First-principles data

CdHgCa₂S₄ [P3m1] | PBE+D3 | mean electron mass: 0.16 m_e